Task: estimate the r2SCAN meta-GGA result for Ni1 V1 in Pmma.
Answer: total magnetic moment per atom 0.33 Bohr magnetons per atom

Task: estimate the HSE06 hybrid DFT result for the (110) surface of Fe4Pd5 in I4/mmm (11.3 Å film) (remark: doubtful: the cells may be in different spin or electronic states, so their differences needn't come from the stated change).
Answer: total magnetic moment per atom 1.66 Bohr magnetons per atom

Q: What does GGA-PBEsol give for the (311) surface plane of Cr1 Ir3 in Pm-3m (6.8 Å slab)?
A: The total magnetic moment per atom is 0.42 Bohr magnetons per atom.

Task: estimate the GGA-PBEsol result for the (010) surface plane of As1 Co1 Ni1 in Pnma (3.5 Å slab).
Answer: total magnetic moment per atom 0.37 Bohr magnetons per atom

Task: estimate the HSE03 result for a (10-10) film of Ta2Fe3Co (about 12 Å thick (on the ordered crystal's own axes), with Ru for the outermost Fe) (remark: doubtful: the cells may be in different spin or electronic states, so their differences needn't come from the stated change).
Answer: total magnetic moment per atom 1.40 Bohr magnetons per atom

Q: What does r2SCAN meta-GGA give for UNCl in P4/nmm?
A: The total magnetic moment per atom is 0.67 Bohr magnetons per atom.

Task: estimate the rSCAN result for Mn2CoFe3 in P-3m1.
Answer: total magnetic moment per atom 2.76 Bohr magnetons per atom

Task: estimate the GGA-PBEsol result for the (110) surface of FeCo4 in I4/m (13.2 Å film).
Answer: total magnetic moment per atom 1.93 Bohr magnetons per atom

Task: estimate the GGA-PBEsol result for Co4 Ir1 Ni1 Rh2 in I4/mmm.
Answer: total magnetic moment per atom 0.91 Bohr magnetons per atom

Task: estimate the HISS result for Fe5 O8 in C2/m.
Answer: total magnetic moment per atom 1.38 Bohr magnetons per atom

Q: What does HSE06 hybrid DFT give for the (100) surface of Co2Pt in Pnma (7.7 Å film) (remark: doubtful: the cells may be in different spin or electronic states, so their differences needn't come from the stated change)?
A: The total magnetic moment per atom is 1.52 Bohr magnetons per atom.

Q: What does r2SCAN meta-GGA give for a (100)-cut slab of Co1 Ir2 Ni1 (approximately 7 Å thick, with Ru on the outermost Co sites)?
A: The total magnetic moment per atom is 0.71 Bohr magnetons per atom.